crystal & space group & theory & result \\
\hline
SnFeLa$_{4}$ & Immm & r2SCAN meta-GGA & field gradient Vzz (Fe) 2.44 ×10²¹ V/m²; field gradient's asymmetry (Fe) 0.71; field gradient Vzz (Sn) -5.12 ×10²¹ V/m²; field gradient's asymmetry (Sn) 0.55 \\
ZrNbMo & Imma & r2SCAN meta-GGA & field gradient Vzz (Zr) 0.60 ×10²¹ V/m²; field gradient's asymmetry (Zr) 0.55; quadrupole coupling size (Zr) 2.54 MHz; highest NQR line (Zr) 0.724 MHz; field gradient Vzz (Nb) 1.74 ×10²¹ V/m²; field gradient's asymmetry (Nb) 0.44 \\
RhNiSrAs$_{2}$ & I$\bar{4}$m2 & r2SCAN meta-GGA & field gradient Vzz (Sr) -1.66 ×10²¹ V/m²; field gradient's asymmetry (Sr) 0.00; quadrupole coupling size (Sr) 12.3 MHz; highest NQR line (Sr) 2.05 MHz; field gradient Vzz (Ni) 1.73 ×10²¹ V/m²; field gradient's asymmetry (Ni) 0.00 \\
La2Pd4GeSi3 & P-4m2 & r2SCAN meta-GGA & field gradient Vzz (La) 4.10 ×10²¹ V/m²; field gradient's asymmetry (La) 0.20; quadrupole coupling size (La) 20.4 MHz; highest NQR line (La) 4.36 MHz; field gradient Vzz (Ge) -10.9 ×10²¹ V/m²; field gradient's asymmetry (Ge) 0.00 \\
ordered Ba$_{1.5}$Sr$_{0.5}$Si & Pmc2$_{1}$ & r2SCAN meta-GGA & field gradient Vzz (Sr) 2.81 ×10²¹ V/m²; field gradient's asymmetry (Sr) 0.25; quadrupole coupling size (Sr) 20.7 MHz; highest NQR line (Sr) 3.43 MHz \\
Zn$_{2}$P$_{2}$S$_{6}$ & C2/m & r²SCAN+rVV10 & field gradient Vzz (Zn) -1.08 ×10²¹ V/m²; field gradient's asymmetry (Zn) 0.06; quadrupole coupling size (Zn) 3.20 MHz; highest NQR line (Zn) 0.959 MHz; field gradient Vzz (P) -0.92 ×10²¹ V/m²; field gradient's asymmetry (P) 0.12 \\
CuEuSF & P4/nmm & r2SCAN meta-GGA & field gradient Vzz (F) 1.77 ×10²¹ V/m²; field gradient's asymmetry (F) 0.00 \\
NiAgIn & Cmcm & r2SCAN meta-GGA & field gradient Vzz (In) -6.11 ×10²¹ V/m²; field gradient's asymmetry (In) 0.39; quadrupole coupling size (In) 114 MHz; highest NQR line (In) 18.8 MHz \\
Zn$_{3}$Cu$_{2}$Rh$_{2}$ & R$\bar{3}$m & r2SCAN meta-GGA & field gradient Vzz (Rh) -3.30 ×10²¹ V/m²; field gradient's asymmetry (Rh) 0.00; field gradient Vzz (Cu) -1.55 ×10²¹ V/m²; field gradient's asymmetry (Cu) 0.00; quadrupole coupling size (Cu) 8.23 MHz; highest NQR line (Cu) 4.11 MHz \\
LaGdO2Cl2 & P4mm & r2SCAN meta-GGA & field gradient Vzz (La) 2.71 ×10²¹ V/m²; field gradient's asymmetry (La) 0.00; quadrupole coupling size (La) 13.5 MHz; highest NQR line (La) 2.89 MHz; field gradient Vzz (Gd) 14.5 ×10²¹ V/m²; field gradient's asymmetry (Gd) 0.00 \\
Ni7Si2P5 & Pbcn & r2SCAN meta-GGA & field gradient Vzz (Si) -4.50 ×10²¹ V/m²; field gradient's asymmetry (Si) 0.83 \\
C$_{22}$H$_{17}$P & P2$_{1}$ & r²SCAN+rVV10 & field gradient Vzz (P) -11.4 ×10²¹ V/m²; field gradient's asymmetry (P) 0.06 \\
Ba2Mg3Zn4 & Cmce & r2SCAN meta-GGA & field gradient Vzz (Ba) 2.08 ×10²¹ V/m²; field gradient's asymmetry (Ba) 0.61; quadrupole coupling size (Ba) 11.9 MHz; highest NQR line (Ba) 6.29 MHz \\
IrBaNa & R$\bar{3}$m & r2SCAN meta-GGA & field gradient Vzz (Na) 0.23 ×10²¹ V/m²; field gradient's asymmetry (Na) 0.00; quadrupole coupling size (Na) 0.578 MHz; highest NQR line (Na) 0.289 MHz; field gradient Vzz (Ba) -7.00 ×10²¹ V/m²; field gradient's asymmetry (Ba) 0.00 \\
Pd$_{2}$MgY & P4/mmm & r2SCAN meta-GGA & field gradient Vzz (Pd) -1.38 ×10²¹ V/m²; field gradient's asymmetry (Pd) 0.00; quadrupole coupling size (Pd) 22.1 MHz; highest NQR line (Pd) 6.63 MHz \\
LiMoO$_{6}$P & Pbcn & r2SCAN meta-GGA & field gradient Vzz (Li) -0.08 ×10²¹ V/m²; field gradient's asymmetry (Li) 0.90; quadrupole coupling size (Li) 0.077 MHz; highest NQR line (Li) 0.044 MHz; field gradient Vzz (Mo) 9.74 ×10²¹ V/m²; field gradient's asymmetry (Mo) 0.92 \\